First-principles data

Formula	Case	Functional	Remark	Vacancy-mechanism activation energy referenced to Zr self-diffusion, ΔE_m − E_b with E_b positive for attraction [eV]
substitutional Nb on the Zr site in amorphous Zr41Si11N48	mean over sites	PBEsol on r2SCAN geometries	not checked against measurements; a learned potential made the glass; the electronic state varies in some hops; sites were chosen for an easy hop of the host's atom	0.07